r2SCAN with half a core hole predicts that an O atom (neighbours Ga at 1.91 Å (which has 5 O), Zn at 2.01 Å (4 O), In at 2.17 Å (5 O), In at 2.21 Å (5 O); 2.6 Å from the defect) at an O vacancy (charge +2; the missing O was bonded to 2 In, 1 Ga and 1 Zn; nearest metals In at 2.3 Å, Zn at 2.4 Å, In at 2.5 Å, Ga at 2.8 Å and Zn at 3.3 Å) in am-InGaZnO4 (1 eV broadening, energy scale calibrated to ZnO's measured peak) (remark: not checked against measurements; a learned potential made the glass) has an O K-edge XAS peak cross-section (1st of 2 peaks) of 1.32 Mb and an absolute height of the 2nd of 2 peaks in the oxygen K-edge absorption spectrum of 1.01 Mb.

r2SCAN with a full core hole gives an O atom (neighbours Ga at 1.89 Å (which has 4 O), Zn at 1.97 Å (3 O), Zn at 2.09 Å (5 O), In at 2.16 Å (5 O); 2.58 Å from the defect) at an O vacancy (charge +2; the missing O was bonded to 2 In and 2 Zn; nearest metals In at 2.2 Å, In at 2.3 Å, Zn at 2.4 Å, Zn at 2.8 Å and Zn at 3.0 Å) in a-InGaZnO (In:Ga:Zn = 3:1:1) (1 eV broadening, energy scale calibrated to ZnO's measured peak) (remark: not checked against measurements; a learned potential made the glass) an O K-edge XAS peak cross-section (1st of 2 peaks) of 1.29 Mb and an absolute height of the 2nd of 2 peaks in the oxygen K-edge absorption spectrum of 0.83 Mb.

LAK with a full core hole on r2SCAN geometries gives an O atom (neighbours Ga at 1.87 Å (which has 4 O), In at 2.04 Å (5 O), In at 2.19 Å (6 O)) in a-InGaZnO (In:Ga:Zn = 4:2:3) (defect-free, quenched sample 1, 1 eV broadening, energy scale calibrated to ZnO's measured peak) (remark: not checked against measurements; a learned potential made the glass) an O K-edge XAS peak cross-section (1st of 2 peaks) of 1.02 Mb and an absolute height of the 2nd of 2 peaks in the oxygen K-edge absorption spectrum of 0.89 Mb.

r2SCAN with a full core hole predicts that an O atom (neighbours Zn at 2.05 Å (which has 6 O), In at 2.11 Å (5 O), In at 2.15 Å (5 O), In at 2.25 Å (6 O)) in a-InGaZnO (In:Ga:Zn = 4:1:1) (defect-free, quenched sample 1, 1 eV broadening, energy scale calibrated to ZnO's measured peak) (remark: not checked against measurements; a learned potential made the glass) has an O K-edge XAS peak cross-section (1st of 2 peaks) of 1.01 Mb and an absolute height of the 2nd of 2 peaks in the oxygen K-edge absorption spectrum of 0.80 Mb.

LAK with a full core hole on r2SCAN geometries predicts that an O atom (neighbours Ga at 1.82 Å (which has 4 O), In at 2.23 Å (6 O), In at 2.24 Å (5 O), Zn at 2.44 Å (5 O)) in amorphous In-Ga-Zn oxide (In:Ga:Zn = 2:1:1) (defect-free, quenched sample 2, 1 eV broadening, energy scale calibrated to ZnO's measured peak) (remark: not checked against measurements; a learned potential made the glass) has an O K-edge XAS peak cross-section (1st of 2 peaks) of 1.04 Mb and an absolute height of the 2nd of 2 peaks in the oxygen K-edge absorption spectrum of 0.70 Mb.

r2SCAN with a full core hole predicts that an O atom (neighbours Ga at 1.81 Å (which has 4 O), Ga at 1.84 Å (5 O), Ga at 1.90 Å (5 O)) in am-Ga2O3 (defect-free, quenched sample 1, 1 eV broadening, energy scale calibrated to ZnO's measured peak) (remark: not checked against measurements; a learned potential made the glass) has an O K-edge XAS peak cross-section (1st of 2 peaks) of 1.41 Mb and an absolute height of the 2nd of 2 peaks in the oxygen K-edge absorption spectrum of 0.72 Mb.

r2SCAN with half a core hole gives an O atom (neighbours Ga at 1.90 Å (which has 5 O), Zn at 1.91 Å (4 O), Zn at 2.01 Å (5 O), Zn at 2.22 Å (4 O)) in a-InGaZnO (In:Ga:Zn = 1:3:6) (defect-free, quenched sample 4, 1 eV broadening, energy scale calibrated to ZnO's measured peak) (remark: not checked against measurements; a learned potential made the glass) an O K-edge XAS peak cross-section (1st of 3 peaks) of 1.33 Mb, an absolute height of the 2nd of 3 peaks in the oxygen K-edge absorption spectrum of 0.77 Mb and an O K-edge XAS peak height (absolute cross section, 3rd of 3 peaks) of 0.89 Mb.

LAK with a full core hole on r2SCAN geometries predicts that an O atom (neighbours Ga at 1.86 Å (which has 4 O), Zn at 1.97 Å (4 O), In at 2.04 Å (5 O); 3.13 Å from the defect) at an O vacancy (charge 0; the missing O was bonded to 1 In and 2 Ga; nearest metals Ga at 1.5 Å, Ga at 1.6 Å, In at 2.3 Å, Zn at 3.1 Å and Ga at 3.4 Å) in a-InGaZnO (In:Ga:Zn = 1:1:2) (1 eV broadening, energy scale calibrated to ZnO's measured peak) (remark: not checked against measurements; a learned potential made the glass) has an O K-edge XAS peak cross-section (1st of 2 peaks) of 1.02 Mb and an absolute height of the 2nd of 2 peaks in the oxygen K-edge absorption spectrum of 0.47 Mb.

LAK with a full core hole on r2SCAN geometries predicts that an O atom (neighbours In at 2.10 Å (which has 5 O), In at 2.15 Å (6 O), In at 2.19 Å (5 O), In at 2.32 Å (6 O)) in a-InGaZnO (In:Ga:Zn = 10:1:1) (defect-free, quenched sample 2, 1 eV broadening, energy scale calibrated to ZnO's measured peak) (remark: not checked against measurements; a learned potential made the glass) has an O K-edge XAS peak cross-section (1st of 3 peaks) of 1.26 Mb, an absolute height of the 2nd of 3 peaks in the oxygen K-edge absorption spectrum of 0.59 Mb and an O K-edge XAS peak height (absolute cross section, 3rd of 3 peaks) of 0.53 Mb.

r2SCAN with half a core hole gives an O atom (of a hydroxyl; neighbours Zn at 2.09 Å (which has 4 O), In at 2.19 Å (6 O), In at 2.20 Å (6 O); H at 0.998 Å; 1.0 Å from the defect) at interstitial H (charge +1; as a hydroxyl; nearest metals In at 2.6 Å, Zn at 2.7 Å, In at 2.7 Å, In at 2.7 Å and In at 2.8 Å) in amorphous In-Ga-Zn oxide (In:Ga:Zn = 2:1:2) (1 eV broadening, energy scale calibrated to ZnO's measured peak) (remark: not checked against measurements; a learned potential made the glass) an O K-edge XAS peak cross-section (1st of 2 peaks) of 0.61 Mb and an absolute height of the 2nd of 2 peaks in the oxygen K-edge absorption spectrum of 1.71 Mb.